Calculated properties

## In4Al2As3Sb3 in P3m1, no. 156, on the lattice of In4Al2P3Sb3
r²SCAN results
remark: without LO-TO splitting
top zone-centre optical mode: 375 cm-1

## ZnN6 in C2, no. 5
LDA results
remark: doubtful
electron band mass: 1.49 m0

## Ca2RhAgGa in Imm2
HISS results
wavenumber of the lowest-lying optical phonon at the Brillouin zone centre (negative if imaginary): 91.55 cm-1

## Hg6S3Se2Te in P31m, no. 157
GGA-PBEsol results
remark: without LO-TO splitting
top zone-centre optical mode: 250 cm-1

## TiNb2Pt in Ama2
r²SCAN results
electrical resistivity at 300 K: 44.2 μΩ cm

## Mg3Hf2Ru in P4/mmm, no. 123
r²SCAN+SOC results
formation energy: -0.17 eV atom⁻¹

## MgYAu2Hg2 in P-3m1, no. 164, on the lattice of MgYAu2Zn2
AM05 results
N(E) within ~0.2 eV of EF: 0.423 states/eV per atom

## CoAl2Cu in P4/mmm
HSE06 results
N(E) within ~0.4 eV of EF: 0.186 states/eV per atom
spin polarization around the Fermi energy: -8.97 %
max. atomic spin moment ms: 1.252 μ_B

## Zr3W2 in I4/mmm, no. 139, on the lattice of Ta3W2
AM05 results
N(E) within ~0.2 eV of EF: 1.421 states/eV per atom

## cadmium indium sulfide in I4/m, no. 87
HSE06 results
density: 4.161 g/cm³
average nearest-neighbour interatomic distance: 2.508 Å
cell length a: 7.485 Å
c-axis lattice parameter: 6.701 Å
mean distance between the sulfur site and the 3 closest atoms: 2.535 Å
experimental value: CdIn2S4 (cadmoindite, Fd-3m): density 4.85 g/cm³ (given as specific gravity)

## CaCrF6 in R-3, no. 148
HSE06 results
formation energy: -3.20 eV atom⁻¹

## Al3BN2P2 in P-4m2, no. 115
PET-OMat-S+D3(BJ) (machine-learned potential) results
formation energy: -0.81 eV atom⁻¹

## Mo3Ag in Cmmm
LDA results
N(E) within ~0.2 eV of EF: 0.635 states/eV per atom
average Fermi velocity: 6.147 10⁵ m/s

## antimony pentaselenide in Fdd2, no. 43
evGW0@r²SCAN results
calculated band gap: 2.10 eV

## AlCdInO4 in R3m
vdW-DF3-opt1 results
cell volume per atom: 12.3 Å³ per atom

## Si5C in P3m1, no. 156, +0.8% biaxial strain in the (0001) plane
MACE-MPA-0 (machine-learned potential) results
cell volume per atom: 17.2 Å³ per atom

## K2Li2TiSe4 in C222, no. 21, +0.75% shear strain between [100] and [001]
r²SCAN results
ΔE vs. the undeformed cell: 0.060 meV per atom
τ_shear: 0.095 GPa

## ZrIrZnIn in F-43m, no. 216
optB88-vdW results
cell volume per atom: 17.9 Å³ per atom

## C11b Cr2Al in I4/mmm
mBEEF results
formation energy: 0.01 eV atom⁻¹
experimental value: formation enthalpy -0.113 eV/atom (C11)

## Cd2Zn2SeS3 in C2
r²SCAN+D3(BJ) results
mh* (harmonic average over directions): 0.346 m0

## Pb3Ge4S3Se4 in R3m, no. 160
BEEF-vdW results
remark: doubtful
mh* (harmonic average over directions): 0.915 m0

## ordered In0.5Ga0.5As0.5P0.5 in I212121, no. 24
PET-OMAD-S (machine-learned potential) results
formation energy: -0.27 eV atom⁻¹

## BiSbTe2I2 in Pm, no. 6
r²SCAN+D4 results
E_mix (ref. BiTeI and SbTeI, both P3m1): -0.715 meV per atom

## La2CaTiO6 in R-3, no. 148
MACE-MPA-0 (machine-learned potential) results
formation energy: -3.43 eV atom⁻¹